Simulation summary

Crystal, Case, Method, Remark, ¹⁷O C_Q [MHz]
"a-InGaZnO4 (low density, 5.24 g/cc)", "O atom (bonded to 1 In and 2 Ga; 2.61 Å from the defect) at an O vacancy holding one H (charge -1; as H on metal; the missing O was bonded to 1 In, 2 Ga and 1 Zn; nearest metals Zn at 1.6 Å, In at 2.0 Å, Ga at 2.3 Å, In at 3.2 Å and Ga at 3.4 Å)", HSE06 on r2SCAN geometries, "such values missed their lab check; a learned potential made the glass; it may ionize in a larger cell; metals trap two of the electrons, and in HSE06 such forms are almost never as stable as charge +1; the sign means little, as η is near 1", 4.97